With DFT (PBEsol), we obtain for ordered Cd0.6Zn0.4S0.8Se0.2 in R3m, #160 (remark: doubtful) an average high-frequency dielectric constant of 6.734 and a static refractive index n(0) averaged over directions of 2.595.

Calculations on MgHfRhGa in F-43m with vdW-DF2 yield a volume per atom of 18.2 Å³ per atom.